First-principles data

## Sc3HfBi4 (space group Cmmm, orthorhombic)
r2SCAN+rVV10 results
Hf–Bi nearest-neighbor distance: 2.97 Å
Sc–Bi nearest-neighbor distance: 2.98 Å

## MnNBr3 (space group C2/m, monoclinic)
r2SCAN+U+rVV10 results
hole mass along the a-axis: 1.8 m₀
m*h,b: 11 m₀

## Sc2V4O9 (space group P2/c, monoclinic)
r2SCAN+U results
electron effective mass m*: 30.00 m₀

## Sr2Pt4Al3 (space group Cmce, orthorhombic)
DFT-r2SCAN results
PDOS(EF) of strontium 4d orbitals per eV per atom of Sr: 0.35
PDOS(EF) of platinum 5d orbitals per eV per atom of Pt: 0.19
PDOS(EF) of aluminum 3p orbitals per eV per atom of Al: 0.38

## Fe4CoB2P (space group I4/mcm)
DFT-r2SCAN results
small-sphere absorption in water over the 400–700 nm range: 16 μm²/μm³
small-sphere absorption in water over the 700–1350 nm range: 5.9 μm²/μm³

## VMo2S4 (space group C2/c, monoclinic)
r2SCAN shifted to the HSE06 gap results
principal index of refraction at λ = 589 nm with vibration direction 7° from c: 4.01
principal refractive index at 589 nm (axis close to the bc-plane normal): 4.39
refractive index for 589 nm light polarised parallel to the b-axis: 4.56

## Ba8In2Bi (space group C2/m, monoclinic)
DFT-r2SCAN results
cell volume per atom: 48.3 Å3/atom

## HfTiSe4 (space group C2/m, monoclinic)
r2SCAN+rVV10 results
electric field gradient (EFG) Vzz at hafnium nuclei: -7.10 ×10²¹ V/m²
asymmetry parameter of the electric field gradient at Hf: 0.11
Hf quadrupolar coupling constant CQ (absolute value): 579 MHz
Hf NQR frequency ν_NQR (highest line): 124 MHz
electric field gradient (EFG) Vzz at titanium nuclei: -1.71 ×10²¹ V/m²
asymmetry parameter of the electric field gradient at Ti: 0.09